Simulation summary

Calculations on Ir(100) slab, initially bare, with N surface coverage of 13.6 atoms per square nanometre (in-plane supercell area: 1.18 nm2) with r²SCAN+rVV10 (remark: a rebuilt layer, which a real surface needn't reach; from a provisional projection) yield a mean ICOHP of the intact back bonds to Ir before the modification (surface Ir bonded to 2 N of the added atoms) of -1.56 eV and a mean ICOHP of the intact back bonds to Ir after the modification (surface Ir bonded to 2 N of the added atoms) of -1.28 eV.